Simulation summary

crystal	system	method	remark	¹⁷O C_Q [MHz]
melt-quenched amorphous InGaZnO4 (quench rate 270 K/ps)	O atom (bonded to 1 In and 2 Ga; 3.22 Å from the defect) (the lower in coupling of 2 such) at interstitial H (charge -1; as H on metal; nearest metals Zn at 1.7 Å, In at 1.9 Å, Ga at 2.9 Å, In at 3.1 Å and Ga at 3.5 Å)	LAK on r²SCAN geometries	such values missed their lab check; a learned potential made the glass; usually not the lowest form at this charge; includes a lasting rearrangement of the glass	4.41